intermetallic Ba3Pt3Zn (Cmcm); DFT-r2SCAN; CIE L*: 71; a* value: -4; CIELAB yellow-blue coordinate b*: 2; C*ab: 5